Relaxed structures from a DFT study of Si on C's site near the interface of nitrided SiO2 on the polar faces of 4H-SiC

They can include metastable forms and reference structures, such as a clean host or a free molecule. Learned potentials proposed many of the starting structures, and made any amorphous part.

A periodic cell (C165H6N26O124Si245, charge -1, net moment 1 μB), relaxed in HSE06:
566
Lattice="10.6704 11.089 0 -11.524 11.089 0 -0.4669 -0.38 26.8402" pbc="T T T"
Si 5.047 7.945 0.249
C -3.514 11.786 0.573
C 7.589 11.84 0.553
C 0.242 7.969 0.703
N 5.426 9.662 0.669
C -9.479 13.174 0.723
C 1.624 13.157 0.734
C 2.874 18.396 0.712
C -0.219 19.048 0.694
C -0.945 2.981 0.813
C -4.751 6.539 0.765
C -1.37 14.032 0.83
C 1.238 5.1 0.92
N -2.694 8.796 0.923
N 8.399 8.839 0.903
N -5.674 9.581 0.897
N -0.531 10.98 0.937
N 10.565 10.998 0.921
N 4.599 12.512 0.937
C 0.785 16.166 0.892
N -1.832 5.842 1.031
N -8.631 10.268 0.967
N 2.476 10.274 0.964
N -6.496 12.493 0.954
N -4.358 14.67 1.026
N 6.683 14.729 0.994
N -7.346 15.413 0.963
N 3.774 15.401 0.996
N -2.317 16.945 1.041
Si -5.633 15.989 1.089
C 6.196 6.876 1.202
C 3.556 7.435 1.186
Si 7.12 10.048 1.223
Si -6.058 7.873 1.311
Si -1.019 9.299 1.344
Si -3.97 10.014 1.284
Si 4.155 10.794 1.331
Si -1.777 12.229 1.339
Si 9.329 12.261 1.32
Si 1.576 19.657 1.345
Si -1.457 20.407 1.313
Si 0.791 3.37 1.45
Si 2.991 5.586 1.431
Si -3.031 7.09 1.42
Si 2.068 8.559 1.373
Si -6.938 10.786 1.387
Si -9.926 11.44 1.38
Si 1.169 11.421 1.389
Si -4.813 13.01 1.387
Si 6.272 13.027 1.366
Si -7.743 13.73 1.375
Si 3.347 13.705 1.382
Si 0.354 14.431 1.446
Si -2.301 4.164 1.453
Si -0.134 6.271 1.488
Si -2.741 15.228 1.464
Si 5.426 15.892 1.456
Si 2.521 16.627 1.45
Si -0.61 17.356 1.49
Si -3.511 18.243 1.471
Si 4.974 7.574 2.663
C -6.094 7.784 3.221
C -0.982 9.257 3.249
C -3.959 10.024 3.211
C 7.15 10.082 3.165
C 4.16 10.786 3.232
C -1.827 12.228 3.24
C 9.272 12.244 3.223
C -5.62 15.832 3.238
C 1.577 19.597 3.242
C -1.379 20.343 3.226
C 0.736 3.321 3.314
C -2.256 4.102 3.319
C 2.834 5.497 3.325
C -0.115 6.303 3.343
C -3.11 7.063 3.297
C 1.939 8.531 3.273
C -6.943 10.738 3.271
C -9.932 11.479 3.268
C 1.162 11.481 3.275
C -4.787 12.91 3.268
C 6.297 12.97 3.255
C -7.8 13.682 3.271
C 3.295 13.71 3.275
C 0.335 14.434 3.313
C -2.666 15.184 3.328
C 5.439 15.934 3.32
C 2.468 16.668 3.315
C -0.523 17.385 3.339
C -3.467 18.161 3.337
Si 8.858 10.515 3.838
Si 0.306 1.609 3.897
Si 2.436 3.803 3.926
Si -0.538 4.571 3.933
Si -3.529 5.34 3.935
Si 4.567 5.822 3.943
Si 1.606 6.784 3.926
Si -1.401 7.548 3.924
Si -4.387 8.302 3.877
Si 6.825 8.358 3.886
Si -7.378 9.016 3.876
Si 3.64 9.102 3.875
Si 0.702 9.758 3.907
Si -2.26 10.497 3.869
Si -5.234 11.221 3.896
Si 5.862 11.255 3.879
Si -8.222 11.97 3.899
Si 2.87 11.99 3.891
Si -0.117 12.706 3.9
Si -3.106 13.449 3.904
Si 7.994 13.458 3.898
Si -6.059 14.165 3.873
Si 5.01 14.197 3.908
Si 2.035 14.936 3.928
Si -0.964 15.66 3.94
Si -3.981 16.409 3.91
Si 4.167 17.165 3.92
Si 1.179 17.887 3.92
Si -1.79 18.637 3.938
Si 0.311 20.843 3.883
C 0.305 1.609 5.79
C 2.449 3.825 5.814
C -0.54 4.575 5.815
C -3.532 5.332 5.815
C 4.587 6.039 5.818
C 1.597 6.795 5.817
C -1.404 7.545 5.81
C -4.395 8.287 5.785
C 6.708 8.3 5.779
C -7.38 9.009 5.784
C 3.717 9.019 5.774
C 0.725 9.75 5.799
C -2.259 10.488 5.774
C 8.841 10.488 5.752
C -5.241 11.225 5.798
C 5.858 11.238 5.782
C -8.226 11.965 5.796
C 2.874 11.971 5.789
C -0.119 12.706 5.792
C -3.104 13.446 5.798
C 7.994 13.448 5.792
C -6.082 14.177 5.787
C 5.014 14.193 5.797
C 2.029 14.933 5.81
C -0.964 15.668 5.819
C -3.962 16.42 5.807
C 4.162 17.16 5.806
C 1.172 17.888 5.81
C -1.814 18.637 5.818
C 0.31 20.833 5.782
Si 0.742 3.336 6.415
Si -2.255 4.091 6.41
Si 2.879 5.555 6.422
Si -0.119 6.31 6.415
Si -3.111 7.056 6.426
Si -6.096 7.791 6.424
Si 4.999 7.777 6.386
Si 2.01 8.52 6.423
Si -0.978 9.267 6.423
Si -3.963 10.003 6.416
Si 7.137 10.012 6.41
Si -6.949 10.734 6.417
Si 4.152 10.74 6.413
Si -9.933 11.465 6.401
Si 1.162 11.469 6.404
Si -1.829 12.207 6.401
Si 9.269 12.204 6.395
Si -4.811 12.952 6.416
Si 6.289 12.958 6.416
Si -7.784 13.69 6.41
Si 3.31 13.698 6.413
Si 0.316 14.433 6.416
Si -2.686 15.182 6.405
Si -5.659 15.9 6.426
Si 5.434 15.921 6.426
Si 2.458 16.66 6.421
Si -0.542 17.4 6.422
Si -3.532 18.14 6.413
Si 1.589 19.609 6.427
Si -1.396 20.357 6.415
C -1.404 1.108 8.276
C 0.739 3.339 8.299
C -2.265 4.094 8.283
C -5.244 4.827 8.315
C 2.881 5.562 8.301
C -0.129 6.313 8.292
C -3.112 7.049 8.319
C -6.101 7.782 8.316
C 4.997 7.779 8.292
C -9.087 8.517 8.327
C 2.012 8.517 8.322
C -0.974 9.266 8.315
C -3.966 9.997 8.31
C 7.132 10.002 8.303
C -6.953 10.73 8.317
C 4.146 10.733 8.309
C -9.934 11.458 8.284
C 1.165 11.462 8.284
C -1.828 12.198 8.28
C -4.811 12.953 8.311
C 6.285 12.957 8.308
C -7.783 13.694 8.293
C 3.313 13.698 8.293
C 0.316 14.432 8.298
C -2.691 15.183 8.282
C -5.667 15.908 8.317
C 2.457 16.657 8.301
C -0.552 17.403 8.297
C -3.537 18.139 8.311
C -1.399 20.358 8.31
Si -1.001 2.841 8.865
Si -3.961 3.598 8.935
Si 1.168 5.099 8.889
Si -1.824 5.809 8.932
Si -4.821 6.552 8.946
Si 3.295 7.281 8.946
Si 0.297 8.026 8.949
Si -2.68 8.777 8.942
Si -5.673 9.499 8.948
Si 5.425 9.495 8.935
Si 2.436 10.241 8.949
Si -11.635 10.99 8.935
Si -0.537 10.99 8.934
Si -3.532 11.722 8.934
Si 7.564 11.724 8.933
Si -6.52 12.458 8.938
Si 4.577 12.461 8.936
Si -9.482 13.171 8.885
Si 1.615 13.174 8.887
Si -1.427 13.933 8.865
Si -4.386 14.683 8.936
Si -7.373 15.417 8.945
Si 3.722 15.421 8.948
Si 0.743 16.191 8.893
Si -2.252 16.898 8.931
Si -5.248 17.637 8.933
Si -3.107 19.866 8.935
Si -7.805 7.285 8.959
Si -8.663 10.24 8.956
Si -0.131 19.117 8.953
C -1.012 2.838 10.714
C -9.475 13.158 10.747
C 1.623 13.161 10.747
C -1.437 13.928 10.715
C -3.957 3.602 10.83
C 1.167 5.111 10.75
C -1.824 5.804 10.834
C -4.821 6.548 10.842
C -2.679 8.783 10.834
C -5.681 9.485 10.849
C 5.416 9.485 10.838
C -11.631 10.996 10.841
C -0.532 10.997 10.838
C -3.532 11.725 10.831
C 7.564 11.727 10.83
C -6.528 12.456 10.835
C 4.569 12.459 10.831
C -4.381 14.688 10.831
C 0.741 16.201 10.753
C -2.25 16.893 10.834
C -5.246 17.637 10.832
C -3.107 19.872 10.83
C -7.816 7.274 10.866
C 3.284 7.273 10.854
C 0.282 8.021 10.856
C -8.673 10.231 10.868
C 2.427 10.234 10.859
C -7.373 15.419 10.853
C 3.722 15.422 10.857
C -0.146 19.111 10.863
Si 0.734 3.337 11.138
Si 0.308 14.427 11.14
Si -1.387 1.148 11.434
Si -2.23 4.068 11.436
Si -3.105 7.052 11.431
Si 7.12 10.003 11.446
Si -1.813 12.237 11.433
Si -4.821 12.964 11.436
Si 6.275 12.966 11.436
Si -2.656 15.156 11.436
Si -3.533 18.14 11.429
Si -5.231 4.825 11.476
Si 2.848 5.543 11.48
Si -0.12 6.28 11.483
Si -6.111 7.754 11.494
Si 4.988 7.753 11.483
Si -9.112 8.497 11.488
Si 1.988 8.499 11.474
Si -0.976 9.285 11.469
Si -3.975 10.002 11.45
Si -6.956 10.727 11.46
Si 4.143 10.729 11.451
Si -9.933 11.487 11.5
Si 1.166 11.488 11.496
Si -7.817 13.692 11.456
Si 3.28 13.693 11.457
Si -5.656 15.914 11.47
Si 2.418 16.633 11.49
Si -0.547 17.369 11.487
Si -1.405 20.374 11.474
C 0.732 3.331 12.862
C 0.306 14.42 12.864
C -1.371 1.175 13.334
C -3.099 7.063 13.294
C -3.986 10.011 13.335
C 7.108 10.013 13.332
C -6.962 10.709 13.35
C 4.137 10.714 13.341
C -1.797 12.263 13.333
C -4.84 12.974 13.304
C 6.256 12.977 13.306
C -3.527 18.151 13.294
C -2.195 4.054 13.357
C -5.195 4.833 13.392
C 2.824 5.504 13.417
C -0.131 6.257 13.434
C -6.131 7.721 13.418
C 4.968 7.722 13.406
C -9.133 8.483 13.376
C 1.968 8.488 13.358
C -0.985 9.318 13.377
C -7.837 13.704 13.363
C 3.26 13.704 13.365
C -2.622 15.141 13.357
C -5.619 15.922 13.386
C 2.393 16.592 13.427
C -0.56 17.342 13.442
C -1.414 20.404 13.386
C -9.935 11.507 13.489
C 1.165 11.509 13.482
Si 0.358 1.844 13.886
Si -2.692 2.361 13.922
Si 2.21 3.739 13.874
Si -0.374 4.387 13.89
Si -3.437 5.337 13.915
Si -1.421 7.591 13.948
Si -7.418 8.98 13.933
Si 3.683 8.984 13.914
Si -2.294 10.557 13.94
Si 8.8 10.558 13.94
Si -5.268 11.25 13.934
Si 5.826 11.253 13.934
Si -0.069 12.931 13.885
Si -3.119 13.447 13.923
Si 1.782 14.826 13.878
Si -0.802 15.472 13.892
Si -3.863 16.424 13.916
Si 4.55 5.961 14.046
Si -4.398 8.267 13.963
Si 6.697 8.267 13.958
Si -8.192 11.979 13.992
Si 2.906 11.979 13.992
Si -6.103 14.218 13.979
Si 4.992 14.218 13.986
Si -1.851 18.674 13.955
Si -6.551 5.959 14.054
Si 1.566 6.738 14.061
Si -10.381 9.743 14.068
Si 0.719 9.747 14.055
Si 1.132 17.818 14.086
C 0.736 3.306 15.175
C 0.307 14.39 15.176
H -4.383 8.265 15.443
H 6.709 8.265 15.439
O -3.161 5.475 15.528
O 3.483 8.942 15.535
O -3.583 16.554 15.531
O -2.715 2.191 15.562
O -7.621 8.927 15.556
O -2.546 10.74 15.576
O 8.542 10.742 15.573
O -7.886 12.059 15.612
O 3.207 12.056 15.615
O -3.138 13.277 15.563
O 4.545 5.665 15.687
N -1.603 7.802 15.66
N -5.222 11.497 15.674
N 5.867 11.502 15.677
N -6.147 14.19 15.74
N 4.938 14.189 15.749
O 4.101 16.75 15.692
N -2.03 18.87 15.669
N 1.626 6.802 15.835
N 0.737 9.434 15.8
N 0.306 20.508 15.814
N 1.185 17.873 15.87
Si -3.605 11.841 16.187
Si 7.485 11.845 16.184
H 0.723 3.279 16.263
Si -8.977 8.423 16.291
Si 2.128 8.44 16.269
Si -6.467 12.549 16.267
Si 4.62 12.55 16.28
H 0.292 14.36 16.264
Si -2.129 6.347 16.416
Si -2.553 17.416 16.43
O -0.762 5.461 16.659
Si -0.618 8.794 16.687
Si -6.515 15.575 16.725
Si 4.573 15.576 16.732
O -1.187 16.535 16.697
Si -1.051 19.865 16.695
Si 0.594 6.262 17.132
Si 0.157 17.343 17.189
O -4.989 5.186 17.695
O -2.902 6.795 17.733
O 0.023 7.684 17.693
O -5.415 16.261 17.712
O -0.419 18.771 17.726
O -8.531 8.399 17.823
O 2.593 8.427 17.793
O -1.281 9.718 17.836
O -3.625 11.946 17.768
O 7.469 11.949 17.764
O -7.602 14.995 17.823
O -3.319 17.854 17.756
O -1.736 20.795 17.824
O -6.627 12.577 17.876
O 4.46 12.586 17.894
O 3.502 15.002 17.853
Si -4.246 6.363 18.508
Si -4.66 17.425 18.535
O 1.135 5.653 18.55
O 0.661 16.733 18.632
O -5.17 7.679 18.694
O 5.947 7.656 18.729
Si -7.531 13.64 18.723
Si 3.562 13.647 18.756
O 0.252 0.672 18.851
O -0.179 11.777 18.898
O -9.015 13.05 18.937
O 2.072 13.067 18.964
Si -1.091 10.476 19.247
Si 10.003 10.473 19.225
Si 2.447 8.852 19.328
O -5.102 10.332 19.313
O 6.003 10.319 19.302
O 2.042 10.416 19.336
Si -3.924 11.449 19.267
Si 7.174 11.444 19.259
Si -8.664 8.832 19.358
O -9.071 10.396 19.354
Si -9.817 11.82 19.564
Si 1.286 11.824 19.59
Si -5.595 8.836 19.748
Si 5.51 8.83 19.757
O -2.556 10.792 19.77
O 8.547 10.799 19.763
O -3.692 5.818 19.912
O -4.104 16.883 19.943
O -1.001 6.202 20.041
Si 0.637 6.386 19.952
O 1.384 7.848 20.027
O -7.186 8.769 19.992
O 3.918 8.771 19.983
O -4.128 12.786 20.145
O 6.955 12.772 20.143
Si 0.21 17.446 20.062
O 0.968 18.905 20.096
O -6.873 13.805 20.173
O 4.186 13.804 20.228
O -1.428 17.285 20.214
O -0.387 9.831 20.596
O -0.816 20.919 20.576
Si -2.317 5.497 20.704
O -2.231 3.866 20.783
Si -2.776 16.566 20.809
O -2.658 14.94 20.888
O -4.908 8.46 21.15
O 6.198 8.49 21.172
O 1.045 11.922 21.201
O -10.089 11.952 21.166
Si -3.208 2.686 21.318
O 1.142 5.67 21.298
Si -3.661 13.753 21.367
O 0.74 16.729 21.42
Si -6.445 13.599 21.712
Si -10.881 10.691 21.84
Si 4.658 13.639 21.762
Si 0.224 10.673 21.869
O -5.049 14.413 21.924
O 6.082 14.4 21.908
O -2.527 6.065 22.186
O -3.443 10.353 22.181
O 7.617 10.462 22.159
O -6.069 12.081 22.16
O 4.911 12.102 22.236
O -3.094 17.095 22.295
O -2.433 1.862 22.477
Si -4.467 9.162 22.521
Si 6.662 9.226 22.515
O -2.928 12.881 22.516
O -7.697 14.002 22.622
O 3.508 14.204 22.726
O -0.561 0.078 22.778
O -9.832 9.928 22.811
O 1.245 9.88 22.847
O -0.984 11.178 22.79
Si 1.309 5.773 22.897
Si -2.551 11.388 23.026
Si 8.557 11.457 23.007
Si 0.822 16.851 23.028
O 2.522 6.828 23.233
O 1.656 4.253 23.3
O -5.727 9.778 23.312
O -3.746 8.079 23.424
O 7.465 8.19 23.413
O 5.406 9.777 23.358
Si -3.331 6.533 23.487
O 1.855 18.001 23.474
Si -6.213 11.288 23.568
Si 4.857 11.269 23.626
O 1.383 15.454 23.586
Si -3.848 17.702 23.569
O -4.669 5.641 23.699
O -0.028 6.243 23.687
Si 2.999 3.573 23.833
O -5.275 17.002 23.845
O -0.581 17.189 23.751
O -7.772 11.272 23.906
O 3.33 11.099 24.041
Si 2.742 14.727 24.039
Si 2.012 10.204 24.249
Si -9.054 10.35 24.18
O 3.985 4.721 24.346
O -6.526 7.268 24.614
O -2.9 11.069 24.588
O 8.198 11.159 24.569
Si -5.801 5.831 24.825
O -2.387 6.46 24.761
Si 2.667 7.209 24.814
Si -8.11 7.504 24.791
O -5.359 11.948 24.794
O 5.726 11.989 24.808
O 3.779 15.727 24.774
O -8.532 9.036 24.934
O -2.937 17.57 24.875
Si 5.177 5.538 24.972
O 2.436 8.812 24.951
O -8.96 13.624 24.984
O 2.227 13.561 25.035
Si -0.857 6.096 25.083
Si -1.425 17.118 25.135
O -0.085 2.115 25.227
O 1.094 11.148 25.19
O -10.006 11.208 25.15
O -0.457 13.218 25.237
O -2.807 2.431 25.361
O 4.411 7.082 25.392
O -3.212 13.423 25.362
O -0.984 4.501 25.457
Si -3.903 11.937 25.542
Si 7.196 12.019 25.528
O -1.528 15.536 25.497
Si 1.403 1.648 25.689
O 1.933 6.204 25.719
Si 1.016 12.692 25.698
Si -1.331 2.964 25.834
Si -1.763 13.974 25.856
O 2.146 17.796 26.147
O -0.735 18.225 26.14
O -5.007 5.896 26.221
O -0.434 7.269 26.154
O -5.778 15.888 26.227
H 0.364 15.786 26.644
H 0.828 4.747 26.675
